According to LDA, zinc-blende SiGe [F-43m] has an energy per atom referenced to the I-4m2 structure of -279.8 meV atom⁻¹.